- hydroxylated (001) surface of monoclinic HfO₂ with 7.6 bridging OH groups per nm², surface Hf atom (bonded to 6 O, and to F of the adsorbate; 1.1 Å below the adsorbate-free surface's top heavy atom) beside intact adsorbed MoF6, surface coverage 0.95 nm⁻²: HSE06 ΔSCF on r²SCAN+rVV10 geometries (remark: its lab check passed, but had no case like this; at best metastable, as a reacted form is lower; less sure for a transition metal in a compound) Hf 4f7/2 BE shift from the substrate signal 0.51 eV